Calculated properties

Al2MgSc (No. 123) | r²SCAN | Sc 3d partial density of states at the Fermi level per eV per Sc atom: 0.58 | Al 3p partial density of states at the Fermi level per eV per Al atom: 0.21
Rh2Sc7S2 (No. 44) | r²SCAN | bare Drude plasma energy: 1.51 eV | minimum Drude plasma frequency over polarization directions: 1.04 eV | energy of the lowest-lying plasmon: 10.72 eV | negative of the ratio of the real to the imaginary part of the permittivity at 633 nm: 0.08 | solar energy absorption of an opaque layer: 49 % | luminous transmittance of a 10 nm thick film: 40 %
Zn6Ru2Ge (No. 12) | r²SCAN | shortest Ru–Ge distance: 2.43 Å | first-neighbor distance r(Zn–Zn): 2.53 Å
YScO2(O2) (Cm) | r²SCAN | n(Y 4d) per atom summed over filled states: 1.2 | occupied Y 4d band centre relative to the VBM: -2.95 eV | n(Sc 3d) per atom summed over filled states: 1.1 | occupied Sc 3d band centre relative to the VBM: -2.46 eV | n(O 2p) per atom summed over filled states: 4.7 | occupied O 2p band centre relative to the VBM: -2.57 eV